According to r²SCAN+rVV10, Ge-alloyed anatase TiO2 with 6 Ge on the Ti sublattice per 8 formula units (one quasi-random cell, stress-free, space group C2/m) (remark: not checked against measurements) has a mean bond length of Ti of 1.936 Å, a shortest bond of Ti of 1.914 Å, an effective coordination number of Ti of 6, a largest displacement of Ti from its ideal site of 0.02 Å, a mean bond length of Ge of 1.890 Å and a shortest bond of Ge of 1.872 Å. At the r²SCAN+rVV10 level, rutile TiO2 ((101) film strained 50% of the way to the lattice of RuO2, space group P21/c) (remark: not checked against measurements) shows a mean bond length of Ti of 1.950 Å, a shortest bond of Ti of 1.942 Å, an effective coordination number of Ti of 6, a largest displacement of Ti from its ideal site of 0.00 Å and a largest displacement of O from its ideal site of 0.03 Å. According to r²SCAN+rVV10, Ruddlesden-Popper Sr4Ti3O10 in which La occupies 2 of the Sr sites and Al occupies 2 of the Ti sites in each 2-formula-unit cell (lowest arrangement found, stress-free, space group C2) (remark: not checked against measurements) has a mean bond length of Ti of 1.944 Å, a shortest bond of Ti of 1.889 Å, an effective coordination number of Ti of 6, a largest displacement of Ti from its ideal site of 0.08 Å and a largest displacement of O from its ideal site of 0.13 Å. According to r²SCAN+rVV10, baddeleyite-type TiO2 with 6 Hf for Ti in 8 formula units (one quasi-random cell, stress-free, space group P1) (remark: not checked against measurements; the baddeleyite-type cell's phonons weren't tested) has a mean bond length of Ti of 2.020 Å, an effective coordination number of Ti of 6.2, a mean bond length of Hf of 2.116 Å and an effective coordination number of Hf of 6.8. At the r²SCAN+rVV10 level, an anatase TiO2 supercell of 8 formula units with 2 Ti replaced by In and 2 Li added interstitially (lowest arrangement found, stress-free, space group P1) (remark: not checked against measurements) shows a mean bond length of Ti of 1.943 Å, a shortest bond of Ti of 1.815 Å, an effective coordination number of Ti of 5.5, a largest displacement of Ti from its ideal site of 0.21 Å, a mean bond length of In of 2.135 Å and a shortest bond of In of 2.081 Å. At the r²SCAN+rVV10 level, rutile TiO2 ((001) film strained 50% of the way to the lattice of MoO2, space group I-4) (remark: not checked against measurements) shows a mean bond length of Ti of 1.954 Å, a shortest bond of Ti of 1.871 Å, an effective coordination number of Ti of 5.6, a largest displacement of Ti from its ideal site of 0.15 Å and a largest displacement of O from its ideal site of 0.02 Å. According to r²SCAN+rVV10, Al-doped rutile TiO2 with 1 Al replacing Ti and 1 interstitial H per 16 formula units (lowest arrangement found, stress-free, space group P1) (remark: not checked against measurements; the rutile cell can't hold a distortion that may lower it) has a mean bond length of Ti of 1.948 Å, a shortest bond of Ti of 1.825 Å, an effective coordination number of Ti of 5.8, a largest displacement of Ti from its ideal site of 0.23 Å, a mean bond length of Al of 1.909 Å and a shortest bond of Al of 1.885 Å. At the r²SCAN+rVV10 level, α-PbO2-structured TiO2 with 2 Ce replacing Ti for every 8 formula units (one quasi-random cell, stress-free, space group Pc) (remark: not checked against measurements; the α-PbO2-type cell is partly reconstructed; the α-PbO2-type cell's phonons weren't tested) shows a mean bond length of Ti of 1.928 Å, an effective coordination number of Ti of 5.1, a mean bond length of Ce of 2.248 Å and an effective coordination number of Ce of 6.1. At the r²SCAN+rVV10 level, the 8-formula-unit perovskite BaTiO3 cell containing 1 Mg and 2 Ta in place of Ti atoms (lowest arrangement found, stress-free, space group Cm) (remark: not checked against measurements) shows a mean bond length of Ti of 1.950 Å, a shortest bond of Ti of 1.826 Å, an effective coordination number of Ti of 5.1, a largest displacement of Ti from its ideal site of 0.20 Å and a largest displacement of O from its ideal site of 0.14 Å. According to r²SCAN+rVV10, a rutile cell of 8 TiO2 formula units in which tin replaces 1 of the titanium atoms ((101) film clamped to the lattice of IrO2, space group P-1) (remark: not checked against measurements; for one orientation of the dopants) has a mean bond length of Ti of 1.949 Å, a shortest bond of Ti of 1.916 Å, an effective coordination number of Ti of 6, a largest displacement of Ti from its ideal site of 0.06 Å, a mean bond length of Sn of 2.032 Å and a shortest bond of Sn of 2.009 Å. According to r²SCAN+rVV10, (Al, Ta) co-doped rutile TiO2 with 1 Al and 1 Ta on Ti sites in 8 formula units (lowest arrangement found, (110) film clamped to the lattice of SnO2, space group Cm) (remark: not checked against measurements; functionals give different space groups; for one orientation of the dopants) has a mean bond length of Ti of 1.934 Å, a shortest bond of Ti of 1.770 Å, an effective coordination number of Ti of 4.7, a largest displacement of Ti from its ideal site of 0.41 Å, a mean bond length of Al of 1.971 Å and a shortest bond of Al of 1.900 Å. According to r²SCAN+rVV10, rutile TiO2 ((001) film at +2% biaxial strain, space group I-4) (remark: not checked against measurements; its symmetry isn't settled) has a mean bond length of Ti of 1.957 Å, a shortest bond of Ti of 1.886 Å, an effective coordination number of Ti of 5.8, a largest displacement of Ti from its ideal site of 0.11 Å and a largest displacement of O from its ideal site of 0.01 Å.